DFT results

SiClCH₃(a) → SiCH₃(a) + Cl(a) on CoSi₂(110)-Co/Si | RPBE//rev-vdW-DF2 | activation energy from the adsorbed reactant 0.22 eV